First-principles data

formula; symmetry; system; functional; remark; result
tetragonal barium titanium oxide; -; O-site Br (Br_O), lattice site of multiplicity 1 and Wyckoff letter b, bonded to 2 Ti, bond lengths averaging 2.05 Å; HSE06; "the perfect host is probably unstable at 0 K; this method missed its lab check on levels"; emission bandwidth at room temperature for hole capture by a center of charge 0 0.60 eV
InAl₃P₄; P4̄3m; In-site Cr (Cr_In), alloy with ordered site occupancies; HSE06; this method missed its lab check on levels; emission bandwidth at room temperature for hole capture by a center of charge -1 0.27 eV
monoclinic arsenic(III) selenide; P2₁/c; As-site Pt (Pt_As), occupying 4e with 3 Se neighbours at an average 2.42 Å; DD-RSH-CAM; -; emission bandwidth at room temperature for hole capture by a center of charge -1 0.39 eV
wurtzite beryllia; P6₃mc; interstitial K (Kᵢ); HSE06; "a lower state may be missing; the carriers may be the host's own; this method missed its lab check on levels"; emission bandwidth at room temperature for hole capture by a center of charge 0 1.12 eV